DFT results

crystal	symmetry	case	functional	density of states within about 0.4 eV of the Fermi level [states/eV per atom]
Al7AgCa2	C222	Sn atom occupying an Al lattice site (Sn_Al) (site 4 of 5), 1 in 21	DFT-LDA	0.289